DFT results

DFT (r2SCAN) run on (11-20)-oriented 2H-aluminium phosphide surface, 7.8 Å film finished: ionization potential = 6.1 eV